Calculated properties

When the gas-phase dissociative electron attachment e⁻ + InMe2(iPr) → InMe(iPr) + CH3⁻ is calculated with PBE0-D3(BJ)//ωB97X-D3(BJ) (remark: not checked against measurements), the thermochemical threshold Eth(0 K) is 2.62 eV.